Computed values

Q: What does r2SCAN give for the Ga 2p core level of Ga4Sb3As (P-43m) (reference: gallium, in space group 64)?
A: The binding energy from the valence band top is 1116.82 eV, the binding energy shift is 0.42 eV, the initial state part of the shift is 0.01 eV and the screening part of the shift is 0.41 eV.

Q: What does r2SCAN give for Ba 3d in rock-salt BaO (Fm-3m) (reference: barium, in space group 229)?
A: The binding energy from the valence band top is 778.37 eV, the binding energy shift is -2.13 eV, the initial state part of the shift is -3.84 eV and the screening part of the shift is 1.71 eV.

Q: What does r2SCAN give for the O 1s core level of Pd(NO3)2 (P21/c) (reference: IrO2, in space group 136)?
A: The binding energy from the valence band top is 531.71 eV, the binding energy shift is 1.71 eV, the initial state part of the shift is -0.30 eV and the screening part of the shift is 2.02 eV.

Task: estimate the r2SCAN result for the Ba 3d core level of Ba2CuSi2O7 (P-421m) (reference: barium, in space group 229).
Answer: binding energy from the valence band top 778.62 eV, binding energy shift -1.88 eV, initial state part of the shift -4.09 eV and screening part of the shift 2.21 eV